Computed values

According to r²SCAN+rVV10, monoclinic (P21/c) ZrO2 with Sc on 6.25% of the cation sites and compensating vacancies on 1.56% of the O sites (clamped to the polar phase's (111) plane at 0% biaxial strain, in its own lowest orientation, one quasi-random Zr30Sc2O63 cell) (remark: the monoclinic phase is strongly distorted) has a mean Sc charge state from Bader partitioning, positive for electron loss of 2.12 e, a mean Zr charge state from Bader partitioning, positive for electron loss of 2.69 e and a mean O charge state from Bader partitioning, positive for electron loss of -1.35 e.
At the r²SCAN+rVV10 level, tetragonal P42/nmc Hf0.5Zr0.5O2 with Sc substituting 6.25% of the cation sites and charge-compensating vacancies on 1.56% of the O sites (clamped to the polar phase's (001) plane at -3% biaxial strain, in its own lowest orientation, one quasi-random Hf15Zr15Sc2O63 cell) shows a mean Sc charge state from Bader partitioning, positive for electron loss of 2.12 e, a mean Hf charge state from Bader partitioning, positive for electron loss of 2.73 e, a mean Zr charge state from Bader partitioning, positive for electron loss of 2.69 e and a mean O charge state from Bader partitioning, positive for electron loss of -1.36 e.